1. amorphous SiO₂ with 4.1 OH/nm², reaction O-[C3H9Si]* + SiH(NMe2)3 → O-SiH(NMe2)2* + [C3H9Si]NMe2 (SiH(NMe2)3 = tris(dimethylamino)silane) at a full inhibitor layer of (dimethylamino)trimethylsilane (bound by SiMe3(NMe2) + H* → SiC3H9* + C2H7N; 2.8 per nm²), less one molecule per cell,, 1.45 nm² cell: HSE06-D3(BJ)//r2SCAN+rVV10 (remark: not checked against measurements; one patch of a glass that a learned potential made; the slab has a lower form) transition-state energy referenced to the reactants at infinite separation 1.80 eV, activation energy E_a referenced to the adsorbed state 2.57 eV, final-state energy with products adsorbed, relative to reactants at infinite separation -0.33 eV, overall reaction energy, separated reactants to separated products 0.09 eV